r2SCAN meta-GGA gives the (001) surface of In5Sn2 (space group C2/m) (7.4 Å film) a vacuum work function of 4.15 eV.
r2SCAN meta-GGA gives the (10-10) surface of Ta2NbP3 (space group R32) (4.9 Å film) a vacuum work function of 4.37 eV.
DFT-LDA predicts that a neutral vacant Te site (site 4 of 6) in a sheet of Bi1 In3 Te6 (supercell of 40 atoms) (remark: doubtful) has a vacuum work function of 5.05 eV.
BLYP predicts that a (100) film of NiS2 (about 9 Å thick) has a vacuum work function of 4.91 eV.
vdW-DF2 predicts that orthorhombic B1 Pd1 Pt2(100) surface (space group Cmcm) (film thickness 8.4 Å) (remark: doubtful: the cell, or its vacuum, may be too small for this result) has a vacuum work function of 5.28 eV.
DFT-LDA gives orthorhombic In3 Sc1 Zr2(100) surface (space group Cmmm) (film thickness 13.2 Å) a vacuum work function of 4.06 eV.
DFT (PBEsol) gives cubic ordered RuGe0.5Si0.5(110) surface (space group Fm-3m) (film thickness 8.4 Å) a vacuum work function of 4.92 eV.
HSE06 hybrid DFT gives tetragonal Al1 Ca1 Mg1 Pt2(100) surface (space group I-4m2) (film thickness 6.1 Å) (remark: doubtful) a vacuum work function of 3.81 eV.
HISS predicts that monoclinic Cu2 La3 Ni7(100) surface (space group C2/m) (film thickness 4.1 Å) (remark: doubtful) has a vacuum work function of 3.32 eV.
HSEsol predicts that orthorhombic In2 Mg1 Rh1(001) surface (space group Cmcm) (film thickness 4.2 Å) has a vacuum work function of 3.51 eV.
r2SCAN meta-GGA predicts that a thin (100)-oriented layer of Ge1 Pt2 Sr1 Zn1 (around 9 Å in thickness, indices relative to the ordered structure's axes, outermost Pt exchanged for Pd) has a vacuum work function of 3.69 eV.
r2SCAN meta-GGA predicts that orthorhombic Mo3 Nb1 V1(010) surface (space group Cmcm) (film thickness 15.6 Å) has a vacuum work function of 3.75 eV.
TASK predicts that trigonal Ba1 Mn1 O6 Pt1(11-20) surface (space group P312) (film thickness 7.7 Å) (remark: doubtful) has a vacuum work function of 5.71 eV.
v2-sregTM gives a thin (100)-oriented layer of As1 Pd1 Rh1 (around 8 Å in thickness, indices relative to the ordered structure's axes, outermost Rh exchanged for Ir) a vacuum work function of 4.92 eV.
vdW-DF2 gives monoclinic Co1 Si1 Ti1(010) surface (space group P21/m) (film thickness 5.5 Å) a vacuum work function of 4.34 eV.
r2SCAN+SOC gives monoclinic Mo4 V1(001) surface (space group C2/m) (film thickness 10.7 Å) a vacuum work function of 3.87 eV.
HSE12s gives monoclinic Cu5 Ge1(100) surface (space group C2/m) (film thickness 3.8 Å) (remark: doubtful) a vacuum work function of 3.88 eV.
DFT (PBEsol) gives orthorhombic Cu1 Ir1 Zr1(100) surface (space group Cmcm) (film thickness 4.2 Å) a vacuum work function of 4.73 eV.
HISS+SOC predicts that the (100) surface of Ti2WSi2 (space group P4/mbm) (9.7 Å film) has a vacuum work function of 4.36 eV.
r2SCAN+SOC predicts that cubic Ag1 Bi1 In1(110) surface (space group F-43m) (film thickness 9.6 Å) has a vacuum work function of 4.08 eV.
HSE06 hybrid DFT predicts that the (110) surface of ScAu2Zn (space group Fm-3m) (9.2 Å film) has a vacuum work function of 3.98 eV.
OFR2 predicts that a nanosheet of hexagonal Nb1 Te2 (space group P63/mmc) (1 layer thick) has a vacuum work function of 4.61 eV.
SCAN+rVV10 gives the (100) surface of Rh3Sn4 (space group C2/m) (18.8 Å film) a vacuum work function of 4.32 eV.
HISS predicts that a (110) film of YPtPdIn (about 12 Å thick, with Al for the outermost In) has a vacuum work function of 3.43 eV.